DFT results

compound & space group & theory & V/N [Å³ per atom] \\
\hline
LiCaPbNbO$_{6}$ & F$\bar{4}$3m & MACE-MPA-0 (machine-learned potential) & 14.1 \\